LiBiCl4 (C2/m) | PBE+D3(BJ) | mean spacing of the layers 5.857 Å
Ta2S5 (C2/m) | PBE+D3(BJ) | mean spacing of the layers 5.427 Å
ordered Al0.5In0.25Ga0.25Te0.25Se0.75 (Cm) | PBE+D3(BJ) | mean spacing of the layers 8.261 Å
Ta2PdS6 (C2/m) | rev-vdW-DF2 | mean spacing of the layers 5.829 Å
Hf2ZrSe5Te (Cm) | PBE+D3(BJ) | mean spacing of the layers 6.204 Å
HfZr2Se6 (C2/m) | PBE+D3(BJ) | mean spacing of the layers 6.051 Å
Ga3SeS2 (C2/m) | PBE+D3(BJ) | mean spacing of the layers 7.796 Å
Hf2ZrSe3Te3 (Cm) | PBE+D3(BJ) | mean spacing of the layers 6.405 Å